Simulation summary

In4AuIr2 (space group R-3m) was studied in r2SCAN, where its mean atoms-in-molecules (AIM) charge on Ir equals -1.15 e, its mean atoms-in-molecules (AIM) charge on Au equals -0.61 e and its mean atoms-in-molecules (AIM) charge on In equals 0.73 e.
Within r2SCAN, ZrSc2As (space group Cmcm) is found to have a mean atoms-in-molecules (AIM) charge on Sc of 1.23 e, a mean atoms-in-molecules (AIM) charge on Zr of -0.38 e and a mean atoms-in-molecules (AIM) charge on As of -2.08 e.